Simulation summary

GGA-PBE gives LaInO3 (R-3c) (-1% uniaxial strain along [0001]) an energy difference ΔE with respect to the unstrained lattice of 0.606 meV atom⁻¹ and a uniaxial stress (tension positive) of -1.428 GPa.
GGA-PBE gives CuGaAsCl (Cc) (uniaxial [010] strain of -0.75%) a cell length a of 8.524 Å, a cell length b of 7.840 Å, a lattice parameter c of 7.067 Å, a ρ of 4.172 g/cm3, a mean nearest-neighbour distance of 2.341 Å and a minimum first-shell distance around Cl of 2.304 Å.